Task: estimate the PBEsol ΔSCF on r²SCAN+rVV10 geometries result for a surface Co atom (bonded to 9 Co, and to F of the adsorbate; 0.2 Å above the adsorbate-free surface's top heavy atom; one of 2 alike) beside intact adsorbed HfF4 on bare Co(0001) (coverage 1.19 per nm²) (remark: its lab check passed, but had no case like this; its calibration, in a metal, may not carry over; about the mean of a spin-split line).
Answer: EB(Co 2p3/2) (EF = 0, calibrated to one experimental line) 778.22 eV